## CaLaS2F (P4/nmm)
r2SCAN, with faces that PET-OMat relaxed and DFT didn't results
E_form (5 nm NP, MLFF-only slab relaxation): -2.937 eV/atom